alpha-moly disilicide in I4/mmm, (103) face
functional: DFT-r2SCAN
E_surf: 2.42 J/m^2

O6 Sn2 Zr1 in P3̄1m, (112̄0) face
functional: DFT-r2SCAN
E_surf: 1.36 J/m^2

H2 In1 Nb10 Sn7 V14 in Cmmm, (010) face
functional: DFT-r2SCAN
E_surf: 1.90 J/m^2

K3 S6 Sc2 Tl1 in C2/m, (131) face
functional: DFT-r2SCAN
E_surf: 0.30 J/m^2

Ga1 Mo3 O6 in Ia3̄
functional: r2SCAN+U
formation energy: -1.88 eV/atom

Ge2 Li1 Rb3 Si2 in Pnma, (001) face
functional: DFT-r2SCAN
ionization energy: 2.06 eV

Mn2PdBi2 in P3m1
functional: r2SCAN+rVV10
formation energy: -0.19 eV/atom

Br1 In3 Te4 in Cc
functional: DFT-HSE06
calculated Eg: 1.63 eV

TiCo2H6 in Immm
functional: DFT-r2SCAN
cell volume per atom: 6.1 Å^3/atom

Li1 O4 Si1 V1 in Cmcm
functional: DFT-HSE06
calculated Eg: 3.36 eV

Mg2 Ni1 Rh5 Si2 in P4/mbm
functional: DFT-PBEsol
mass density: 7.98 g cm⁻³
decomposition energy ΔEd (compound minus competing phases): 141 meV per atom
DOS at EF: 0.82 per eV per atom

NiRh4Bi5 in P-6m2
functional: r2SCAN+rVV10
mass density: 12.34 g cm⁻³
decomposition energy ΔEd (compound minus competing phases): 30 meV per atom
E_coh: 4.25 eV/atom
DOS at EF: 0.55 per eV per atom